Simulation summary

When HfTiN in Pmn2₁, no. 31 is calculated with PET-OMat-S (machine-learned potential) (remark: without LO-TO splitting), the highest optical phonon frequency at Γ is 556 1/cm.
We ran PBE0@PBE on Zr₃N₂O₃ in Cmcm, no. 63 (+1% [001] uniaxial strain) and found that its computed smallest direct gap is 5.183 eV.
When 3R-CaSi2 in R-3m (-1.2% biaxial strain in the (0001) plane) is calculated with DFT-PBEsol, the lowest zone-center optical phonon frequency (negative if imaginary) is 172.8 1/cm.
When Li₄SrSe₂Br₂ in P4/mmm, no. 123 is calculated with DFT-r2SCAN, the ΔEf is -1.69 eV per atom.
When ordered Si₀.₅Ge₀.₅ in Cm, no. 8 is calculated with PET-MAD-S 1.6 (machine-learned potential), the K0 is 78 GPa.
We ran rev-vdW-DF2 on WSnSe₄ in Pmn2₁, no. 31 (under 4 GPa pressure) and found that its longest center-to-vertex distance in the Sn coordination polyhedron is 2.816 angstrom and its relative change in volume ΔV/V0 is -8.631 %.
When ordered Sn₀.₅Ge₀.₅Se₂ in P-3m1, no. 164 is calculated with vdW-DF-C09 (remark: doubtful), the near-Fermi-level density of states (DOS, window half-width ≈ 0.2 eV) is 0.202 states/eV per atom.
When InAgSe in Pmmm (at 15 GPa) is calculated with PBE+D4, the near-Fermi-level density of states (DOS, window half-width ≈ 0.4 eV) is 0.374 states/eV per atom.
We ran DFT-r2SCAN on Zn5S3Se2 in I-4m2 and found that its conduction-band effective mass is 0.16 mₑ.
We ran DFT-PBEsol on ordered PbGe₀.₂₅Sn₀.₇₅ in P2, no. 3 (+2% [001] uniaxial strain) and found that its near-Fermi-level density of states (DOS, window half-width ≈ 0.2 eV) is 0.180 states/eV per atom, its total energy per atom referenced to zero strain is 1.499 meV per atom and its uniaxial stress (tension positive) is 0.634 GPa.
We ran DFT-r2SCAN on ordered Ge₁.₅Si₁.₅N₄ in Pm, no. 6 (under biaxial strain of +1.6% in the (001) plane) and found that its longest center-to-vertex distance in the Ge coordination polyhedron is 1.852 angstrom and its relative change in the (001) interplanar spacing is -1.224 %.
We ran PBE+D3(BJ) on ZnAl₂SnO₆ in P-3m1, no. 164 (under biaxial strain of -1% in the (0001) plane) and found that its lowest zone-center optical phonon frequency (negative if imaginary) is 46.21 1/cm.
When WSeS in P-6m2 (+2.4% biaxial strain in the (0001) plane, other dimensions held) is calculated with GFN1-xTB (tight binding) (remark: doubtful), the conduction-band effective mass is 1.18 mₑ.
When HfNb₂N₃ in I4/mmm, no. 139 is calculated with DFT-r2SCAN, the mean atomic volume is 11.1 Å^3/atom.
We ran DFT-PBEsol on PdMg₄ in Ccce, no. 68 and found that its mean atomic volume is 21.8 Å^3/atom.
We ran DFT-PBEsol on Ca₂AgSn in Amm2, no. 38 (-2.4% strain along the [001] axis, no transverse cell relaxation) and found that its nearest-neighbor distance averaged over all atoms is 3.058 angstrom, its minimum distance from Sn to its nearest neighbors is 2.947 angstrom and its longest center-to-vertex distance in the Sn coordination polyhedron is 3.185 angstrom.
When AuCrSiO₄ in Pnma, no. 62 is calculated with PBE+U, the ΔEf is -1.95 eV per atom.
When Hf₄CN₃ in Cmmm, no. 65 (under biaxial strain of -1% in the (001) plane) is calculated with rev-vdW-DF2, the near-Fermi-level density of states (DOS, window half-width ≈ 0.2 eV) is 0.262 states/eV per atom.
When B3NPAs in P3m1 is calculated with DFT-HSE06, the computed smallest direct gap is 0.800 eV.
We ran DFT-PBE on YHf₂Nb in Pmm2, no. 25 and found that its mean atomic volume is 23.1 Å^3/atom.
We ran DFT-PBEsol on Pb₂ZrTiO₆ in P4mm, no. 99 and found that its ΔEf is -2.49 eV per atom.
When KNaVF₆ in F-43m, no. 216 is calculated with MACE-MPA-0 (machine-learned potential), the longitudinal acoustic velocity (polycrystalline average) is 4.307 km/s, the polycrystalline transverse sound velocity is 2.424 km/s and the Debye temperature ΘD from the average sound velocity is 313.2 K.
When a 2D sheet of CoNiO₄ is calculated with DFT-r2SCAN, the computed VBM–CBM gap is 0.37 eV.
We ran DFT-r2SCAN on WMoS4 in Pm (+1.5% biaxial strain in the (001) plane) and found that its computed smallest direct gap is 1.599 eV. Measurements on unstrained Mo0.5W0.5S2 (alloy, P63/mmc) find a smallest direct gap of 1.86 eV (300 K, A exciton transition energy, exciton binding not added).